With DFT (LDA), we obtain for the (010) Sc3AlN4 surface (C2/m, no. 12) (thickness t = 7.7 Å) an electron affinity of 3.22 eV. With WC, we obtain for the (110) Mn2CoNi surface (P4/mmm, no. 123) (thickness t = 8.1 Å) (remark: doubtful: it includes the strain energy of another functional's geometry) a surface energy of 2.39 J/m2. With HSE06@PBE, we obtain for a two-dimensional structure of Sn2S3Se (Pmn21, no. 31) (2L) (remark: doubtful) an electron affinity of 4.97 eV. Calculations on InGaAlP3 (P3m1) with DFT (PBEsol) yield a calculated largest E_g near the Fermi energy of 0.736 eV and a calculated energy gap between occupied and unoccupied states of 0.736 eV. With SevenNet-l3i5+D3(BJ) (machine-learned potential), we obtain for a neutral Sc-site vacancy (site 1 of 2) in Sc2GaAlO6 (R3, no. 146) (40-atom cell, chemical potentials of the pure elements) an energy of formation of 11.85 eV. Calculations on a two-dimensional structure of boron nitride (BN) (P-6m2, no. 187) (2L) with rVV10 yield a cleavage energy of 0.46 J/m2. With DFT (LDA), we obtain for a neutral Mo antisite on the vanadium site in MoVSTe3 (P3m1, no. 156) (24-atom cell, chemical potentials of the pure elements) (remark: doubtful: it includes the strain energy of another functional's geometry) an energy of formation of 0.46 eV. With DFT (PBE), we obtain for WMoSi4 (P21/m, no. 11) a formation energy from the elements of -0.42 eV atom⁻¹.